DFT results

Task: estimate the r²SCAN result for Ge (Fd-3m) (in hydrostatic tension).
Answer: triaxial stiffness 3B (3 times the bulk modulus of elasticity) 213 GPa

Q: What does r²SCAN give for TiN (Fm-3m) (in hydrostatic tension)?
A: The triaxial stiffness 3B (3 times the bulk modulus of elasticity) is 889 GPa.

Q: What does r²SCAN give for NiAl (Pm-3m) (in hydrostatic tension)?
A: The triaxial stiffness 3B (3 times the bulk modulus of elasticity) is 533 GPa.

Task: estimate the r²SCAN result for AlN (P63mc) (wurtzite structure, in hydrostatic tension).
Answer: triaxial stiffness 3B (3 times the bulk modulus of elasticity) 635 GPa